{"compound": "normal spinel Al2MgO4", "experiment": "refractive index = 1.72 (spinel, visible light)", "method": "GGA-PBEsol", "remark": "of the electrons alone, at long wavelengths", "refractive index": 1.77, "birefringence": 0.000}
{"compound": "B1 KBr", "experiment": "refractive index = 1.559 (NaCl type, at 589 nm, 291 K)", "method": "PBE+D3", "remark": "of the electrons alone, at long wavelengths", "refractive index": 1.60, "birefringence": 0.000}